Computed values

## Ti2Si2O7 in #12
PBEsol, on the structure from r²SCAN+rVV10 results
ε_∞ (PBEsol): 7.55

## MgLu2S4 in #227
PBEsol, on the structure from r²SCAN0 results
ε_∞ (PBEsol): 5.67